amorphous multicomponent oxide with In, Ga and Zn cations in a mole ratio of 3:2:1, In atom (with a share of the trapped electrons; neighbours O at 2.15, 2.23, 2.23 and 2.33 Å; nearest metal Zn at 2.97 Å; 1.74 Å from the defect) at an O vacancy (charge 0; the missing O was bonded to 1 In, 1 Ga and 2 Zn; nearest metals In at 1.7 Å, Zn at 1.9 Å, Zn at 2.2 Å, Ga at 2.6 Å and In at 3.6 Å) by r2SCAN meta-GGA (remark: a learned potential made the glass; includes a lasting rearrangement of the glass) => increase in s-electron count within the atomic sphere relative to the same atom without the defect 0.16
the reaction RhCl(CO)2* → Rh(CO)2* + Cl* on Al/Rh-terminated RhAl(110) precovered with 15.8 Rh per nm², 1.01 nm² cell by harmonic transition-state theory on RPBE//rev-vdW-DF2 (remark: the surface itself rearranges; may be too fast, as any rise to the separated fragments isn't counted) => log10 of the forward rate coefficient in s⁻¹ at 200 °C 9.6, log10 of the forward rate coefficient in s⁻¹ at 300 °C 10.1, log10 of the forward rate coefficient in s⁻¹ at 400 °C 10.4
α-quartz SiO2(0001) with 9.7 geminal silanols per nm², band of the Si-O stretch of OH bonded to Hf and Si (one mode per cell) at the reacting site after the step O-H* + HfCl4 → O-HfCl3* + HCl, 1.4 nm² cell by DFT (PBEsol) (remark: not checked against measurements; the product may have lower forms; less sure, as it couples to atoms that were held) => surface-normal component of the infrared intensity per cell 46 km/mol
oxidative attack of H<sub>2</sub>O<sub>2</sub> on the Si–Sn bond of the SiH<sub>2</sub>(OH)–SnH<sub>3</sub> cluster model of SiGeSn in water, multistep oxidation in 1 M etchant with 3 extra explicit solvent waters by ωB97M-V/SMD//B3LYP-D4 (remark: this method missed its lab check) => relative free energy ΔG of the adduct IM1 at 25 °C (separated reactants taken as zero) 75.6 kJ/mol, G<sub>rel</sub> of intermediate 2 (adduct, 25 °C, reference: reactants at infinite separation) 35.4 kJ/mol, TS3 ΔG relative to infinitely separated reactants, Sn-O bond formation, Si-Sn bond cleavage, O-O bond cleavage and H transfer, 25 °C 74.6 kJ/mol
Ir(Me-amd)(CO)<sub>2</sub> + Cl → Ir(CH<sub>3</sub>NC(CH<sub>2</sub>)NCH<sub>3</sub>)(CO)<sub>2</sub> + HCl in the gas phase, Me-amd: N,N'-dimethylacetamidinate by transition-state theory with Eckart tunneling on ωB97M-V//ωB97X-D3(BJ) (remark: not checked against measurements; overstated, as the saddle lies below the reactants; the pair may be trapped as a complex) => base-10 logarithm of the limiting high-pressure rate constant k<sub>∞</sub> in cm³ molecule⁻¹ s⁻¹ at 100 °C -10.4, base-10 logarithm of the limiting high-pressure rate constant k<sub>∞</sub> in cm³ molecule⁻¹ s⁻¹ at 200 °C -10.8, base-10 logarithm of the limiting high-pressure rate constant k<sub>∞</sub> in cm³ molecule⁻¹ s⁻¹ at 300 °C -11.0, base-10 logarithm of the limiting high-pressure rate constant k<sub>∞</sub> in cm³ molecule⁻¹ s⁻¹ at 400 °C -11.2
m-ZrO<sub>2</sub>, silicon substitutional on zirconium paired with a niobium substitutional on zirconium, charge 0, C1 symmetry, local vibrational mode: the 2nd highest of 2, mainly a stretch of O-Si by HSE06 at r2SCAN's lattice (remark: its lab check passed, but had no case like this) => harmonic frequency 880 cm⁻¹
CoCl<sub>2</sub>(10-14) with a single extra CoCl<sub>2</sub> formula unit, reaction Co* + N2H4(g) → Co(N2H4)* at the added Co atom (originally bonded to 4 Cl), 1.49 nm² slab cell by HSE06-D3(BJ)//r2SCAN+rVV10 (remark: not checked against measurements) => ΔE<sub>rxn</sub> for the ligand-uptake step -2.03 eV
Hf (P6<sub>3</sub>/mmc), Ti solute by optB86b-vdW on r2SCAN geometries (remark: the same calculation in r2SCAN missed its lab check on differences between solutes) => equilibrium vacancy-mechanism diffusion activation energy Q, measured from its lowest-energy site 3.30 eV
single Rh_Si defect 3.2 Å beneath the Si-terminated Mo<sub>3</sub>Si(110) surface by rev-vdW-DF2 => z(Rh) − z(top atoms of clean surface) -3.20 angstrom, off-site displacement of Rh 0.03 angstrom, r(Rh–nearest Mo) 2.67 angstrom, AIM atomic charge q_Rh -0.90 e, maximum relaxation distance of any host atom 0.05 angstrom
Si(100)(2×1) with two H atoms per dimer (one on each Si), etch step (*Si)2(*SiH)Si• + Br2(g) → (*Si)2(*SiH)SiBr + Br(g) (the dangling bond taking Br from Br2), A<sub>cell</sub> = 1.18 nm² by HSE06-D3(BJ)//r2SCAN+rVV10 (remark: its k-points omit Γ, so the gap may be too wide) => calculated energy gap E<sub>g</sub> of the thin slab with its surface states prior to the reaction 1.47 eV, pre-reaction highest occupied energy level of the slab with respect to vacuum -5.29 eV, vacuum-referenced lowest unoccupied eigenvalue of the slab prior to the step -3.82 eV, calculated E<sub>g</sub> (thin slab with surface states, after the step, any gaseous product desorbed) 2.10 eV, highest occupied energy level of the slab relative to vacuum after the reaction step and removal of any gaseous product -5.72 eV, lowest unoccupied orbital energy ε<sub>LUMO</sub> of the slab relative to E<sub>vac</sub> (post-step, any volatile product removed) -3.61 eV
ordered In<sub>0.125</sub>Al<sub>0.875</sub>N (Cm), lead substitutional on aluminum, atomically ordered alloy, substitution at the 2a Wyckoff site, 4 neighbouring N atoms, average site–N distance 1.91 Å by DD-RSH-CAM (remark: a charge may not be stable; this method missed its lab check on levels) => ZPL for capture of a valence-band hole (initial charge state 0) 3.58 eV, relaxation energy for hole capture in charge state 0 0.88 eV, average phonon energy ⟨ħω⟩ for hole trapping at a defect of charge 0 72 meV, lower-bound estimate of the Huang–Rhys parameter S for hole trapping in charge state 0 12.3, classical barrier height E<sub>b</sub> for nonradiative h⁺ capture at q = 0 2.09 eV, E<sub>em</sub> (radiative h⁺ capture, initial charge 0) 2.71 eV
monoclinic HfO<sub>2</sub>(-111) hydroxylated to 2.3 terminal OH/nm² and 2.3 bridging OH/nm², with 2.3 H<sub>2</sub>O/nm², reaction O-H* + Hf(NEtMe)4 → O-Hf(NEtMe)3* + HNEtMe (first ligand exchange), A<sub>cell</sub> = 1.31 nm² by r2SCAN+rVV10 (remark: this method missed its lab check on barriers; other bonds change too) => reaction barrier with respect to the adsorbed initial state 0.07 eV
alpha-Al<sub>2</sub>O<sub>3</sub>, lanthanum substitutional on aluminum paired with a carbon substitutional on aluminum, most stable configuration of each charge state by HSE06 hybrid DFT (remark: the supercell may bias an open shell's anisotropy; not checked against measurements) => lowest principal value of the elastic dipole tensor for q = +2, E<sub>F</sub> = E<sub>VBM</sub> (positive = expansive) 17.6 eV, intermediate principal double-force moment of the defect (elastic dipole, positive = expansive), charge +2, Fermi level at the top of the valence band 28.8 eV, largest elastic dipole eigenvalue at charge +2, Fermi energy at the valence-band maximum (positive if the lattice expands) 45.6 eV
MgO (Fm-3m), Pt on Mg's site, net spin 2 μB at charge 0 and 1 μB at charge -1 by DD-r2SCAN => trap level E<sub>t</sub> − E<sub>v</sub> (0/−) 6.03 eV, trap depth E<sub>c</sub> − E<sub>t</sub> (0/−) 2.59 eV
missing silicon atom with 4 added H near the interface of amorphous SiO<sub>2</sub> on amorphous InGaZnO<sub>4</sub>, d<sub>int</sub> = 1.8 Å (in a-SiO<sub>2</sub>, from interface #1) by r2SCAN meta-GGA (remark: one site in one model; includes a wider rearrangement of the stack; not checked against measurements) => passivation reaction energy referenced to H<sub>2</sub> molecules, with the Fermi level at mid-gap of amorphous InGaZnO<sub>4</sub> (negative = exothermic) -8.44 eV
the gas-phase ligand exchange MoCl5 + Al(N(CH3)2)3 → Mo(N(CH3)2)Cl4 + Al(N(CH3)2)2Cl by transition-state theory with Eckart tunneling on ωB97M-V//ωB97X-D3(BJ) (remark: not checked against measurements; in ωB97M-V at 300 °C it's limited by collisions, so only an upper bound; overstated, as the saddle lies below the reactants) => base-10 logarithm of the limiting high-pressure rate constant k<sub>∞</sub> in cm³ molecule⁻¹ s⁻¹ at 100 °C -9.7, base-10 logarithm of the limiting high-pressure rate constant k<sub>∞</sub> in cm³ molecule⁻¹ s⁻¹ at 200 °C -9.6, base-10 logarithm of the limiting high-pressure rate constant k<sub>∞</sub> in cm³ molecule⁻¹ s⁻¹ at 300 °C -9.6, base-10 logarithm of the limiting high-pressure rate constant k<sub>∞</sub> in cm³ molecule⁻¹ s⁻¹ at 400 °C -9.5